First-principles data

RuRh3In4 (Im-3m, No. 229); r2SCAN+rVV10; formation energy from the elements: -0.4 eV per atom